Simulation summary

## CaZrSiGeO7 (space group P1)
r²SCAN results
mean electronic dielectric constant ε∞: 3.287
n∞ (orientational average): 1.813

## ordered Cs0.5K1.5AuAs (space group Pm)
r²SCAN results
remark: doubtful
mean electronic dielectric constant ε∞: 6.343
n∞ (orientational average): 2.519

## Ba3GeS2O3 (space group R3m)
GGA-PBEsol results
mean electronic dielectric constant ε∞: 4.367
n∞ (orientational average): 2.090
optical anisotropy Δn (ne − no): 0.169

## BaPbBO3Br (space group P3)
LDA results
mean electronic dielectric constant ε∞: 3.616
n∞ (orientational average): 1.901
optical anisotropy Δn (ne − no): -0.021

## ordered Y2NBr0.5Cl2.5 (space group Cm)
r²SCAN results
mean electronic dielectric constant ε∞: 3.792
n∞ (orientational average): 1.947

## Li2LaScTe4 (space group P2/m), on the lattice of Li2LaYTe4
GGA-PBEsol results
remark: doubtful
mean electronic dielectric constant ε∞: 9.494
n∞ (orientational average): 3.081

## strontium phosphide (Sr3P2) (space group C2/m)
GGA-PBEsol results
mean electronic dielectric constant ε∞: 7.043
n∞ (orientational average): 2.654

## indium tantalum oxide (InTaO4) (space group I4_1/a), cell parameters taken from BiTaO4
r²SCAN+D3(BJ) results
mean electronic dielectric constant ε∞: 4.806
n∞ (orientational average): 2.192
optical anisotropy Δn (ne − no): -0.130

## sodium aluminum lead oxide (NaAlPb2O6) (space group R3)
GGA-PBEsol results
remark: doubtful
mean electronic dielectric constant ε∞: 6.282
n∞ (orientational average): 2.506

## SiN (space group Pnnm)
r²SCAN results
mean electronic dielectric constant ε∞: 4.836
n∞ (orientational average): 2.199
lab value: SiN (phase not stated): refractive index = 2.2 (at 1550 nm, LPCVD film, nominal composition)

## BaPbZr2O6 (space group Imm2)
GGA-PBEsol results
mean electronic dielectric constant ε∞: 5.521
n∞ (orientational average): 2.350
lowest optical-branch frequency at the BZ center (negative for an imaginary mode): -27.21 cm-1

## ordered Mg0.5Cd0.5Se (space group P-4m2), ε_biax = -1.5% in the (100) plane
r²SCAN+D4 results
mean electronic dielectric constant ε∞: 5.209
n∞ (orientational average): 2.282

## magnesium yttrium hafnium oxide (MgY2HfO6) (space group R3)
GGA-PBEsol results
mean electronic dielectric constant ε∞: 4.196
n∞ (orientational average): 2.048
optical anisotropy Δn (ne − no): -0.055

## Ba4N2FBr (space group R-3m)
GGA-PBEsol results
remark: doubtful
mean electronic dielectric constant ε∞: 5.533
n∞ (orientational average): 2.352

## gold cadmium aluminum sulfide (AuCd2AlS4) (space group I-42m)
r²SCAN results
remark: doubtful
mean electronic dielectric constant ε∞: 6.132
n∞ (orientational average): 2.476

## Ti4Pt4In2BiSb (space group I-4), +3% strain applied along the [110] axis
GGA-PBEsol results
remark: doubtful
mean electronic dielectric constant ε∞: 22.59
n∞ (orientational average): 4.753

## Sc2ZnGeN4 (space group I-4), ε_biax = +2.4% in the (110) plane
r²SCAN+D3(BJ)-ATM results
mean electronic dielectric constant ε∞: 6.125
n∞ (orientational average): 2.475

## K2RuO2Cl4 (space group I4/mmm)
r²SCAN results
mean electronic dielectric constant ε∞: 3.046
n∞ (orientational average): 1.745

## Ca2Y2AgAuSe2Te4 (space group Amm2), cell parameters taken from Sr2Y2AgAuSe2Te4
GGA-PBEsol results
remark: doubtful
mean electronic dielectric constant ε∞: 10.57
n∞ (orientational average): 3.252

## Fr2Li3I2Br3 (space group C2/m)
GGA-PBEsol results
mean electronic dielectric constant ε∞: 3.267
n∞ (orientational average): 1.807

## CaTl2SiSe4 (space group I-42m)
GGA-PBEsol results
remark: doubtful
mean electronic dielectric constant ε∞: 8.980
n∞ (orientational average): 2.997

## ordered Al0.5Ga0.5P (space group Pmn2_1)
r²SCAN+D3(BJ) results
mean electronic dielectric constant ε∞: 7.972
n∞ (orientational average): 2.824

## ordered Mg0.25Zn0.75S0.5Se0.5 (space group Pm)
GGA-PBEsol results
mean electronic dielectric constant ε∞: 6.133
n∞ (orientational average): 2.476

## silver zinc chloride (Ag2ZnCl4) (space group I-42m)
LDA results
mean electronic dielectric constant ε∞: 3.470
n∞ (orientational average): 1.863
optical anisotropy Δn (ne − no): -0.018

## YCuTeS (space group Cm)
GGA-PBEsol results
remark: doubtful
mean electronic dielectric constant ε∞: 12.07
n∞ (orientational average): 3.474

## LaAuSO2 (space group P2_1)
GGA-PBEsol results
mean electronic dielectric constant ε∞: 6.224
n∞ (orientational average): 2.495

## LaCuOTe (space group P4/nmm), cell parameters taken from AcCuOTe
r²SCAN+D3(BJ)-ATM results
mean electronic dielectric constant ε∞: 7.963
n∞ (orientational average): 2.822

## GeSnO3 (space group R-3c)
LDA results
mean electronic dielectric constant ε∞: 6.601
n∞ (orientational average): 2.569
optical anisotropy Δn (ne − no): -0.086

## SrMgZn2HF7 (space group Amm2)
GGA-PBEsol results
mean electronic dielectric constant ε∞: 2.557
n∞ (orientational average): 1.599

## Tl2H2IBr3 (space group Fmm2)
GGA-PBEsol results
mean electronic dielectric constant ε∞: 5.001
n∞ (orientational average): 2.236

## magnesium hafnium fluoride (MgHfF6) (space group C2/m), cell parameters taken from MgTiF6
AK13 results
mean electronic dielectric constant ε∞: 1.935
n∞ (orientational average): 1.391

## Cd3Zn5S5Se3 (space group P3m1), on the lattice of Mg3Zn5S5Se3
GGA-PBEsol results
remark: doubtful
mean electronic dielectric constant ε∞: 6.676
n∞ (orientational average): 2.584